Task: estimate the r²SCAN result for V2Ni2Ga [Cmmm].
Answer: states at the Fermi level per eV per atom of its element (V 3d) 0.93, states at the Fermi level per eV per atom of its element (Ni 3d) 0.45, states at the Fermi level per eV per atom of its element (Ga 4s) 0.034 and states at the Fermi level per eV per atom of its element (Ga 4p) 0.16

Q: What does r2SCAN+U shifted to the HSE06 gap give for Mg30NiNbO32 [P4/mmm]?
A: The refractive index at long wavelengths is 1.73, the electronic permittivity is 2.99, the refractive index at 589 nm is 1.70, the birefringence at long wavelengths is 0.008, the birefringence at 589 nm is 0.055 and the onset of direct absorption at 1 per μm is 1.93 eV.

Task: estimate the HSE06 result for Hg₂SiTe₄ [#121].
Answer: theoretical band gap 1.46 eV

Q: What does r2SCAN+rVV10 give for La₆AlTe₂ [#189]?
A: The net spin moment (with spin-orbit coupling) is 0.95 μB per formula unit.

Q: What does r2SCAN+rVV10 give for the 237Np Mössbauer parameters of Tl₄NpSe₄ [#12]?
A: The isomer shift against NpAl2 (Np) is -1 mm/s.

Q: What does r²SCAN give for Y₃Ni₃Si [#12]?
A: The interband ε2 (0.5 eV) is 65, the interband ε2 (0.75 eV) is 46, the interband ε2 (1 eV) is 32, the interband ε2 (1.25 eV) is 26, the interband ε2 (1.5 eV) is 24 and the interband ε2 (2 eV) is 17.

Q: What does r²SCAN give for SmCuSn [#186]?
A: The permittivity at 633 nm (ε1) is 2.0 and the permittivity at 633 nm (ε2) is 33.

Q: What does r2SCAN+rVV10 give for TlInS [P21/m]?
A: The volume is 27.7 Å³/atom.

Task: estimate the HSE06 result for Ti2VO3(PO4) [P1].
Answer: theoretical band gap 2.06 eV

Q: What does HSE06 give for CuInHfTe₃ [#63]?
A: The theoretical band gap is 0.43 eV.

Q: What does r2SCAN+U give for K4CuZn3F12 [I4/mmm]?
A: The mean Bader basin volume (K) is 17.6 Å³, the mean Bader basin volume (Cu) is 8.5 Å³, the mean Bader basin volume (Zn) is 8.3 Å³ and the mean Bader basin volume (F) is 13.4 Å³.

Task: estimate the r²SCAN result for Sc₃RhO₆ [#148].
Answer: electron density of states mass 6.7 m_e, effective density of conduction states at 300 K 4.3e+20 per cm³, distance to the next conduction band 0.00 eV, hole mass 3.7 m_e, hole density of states mass 7.6 m_e and effective density of valence states at 300 K 5.3e+20 per cm³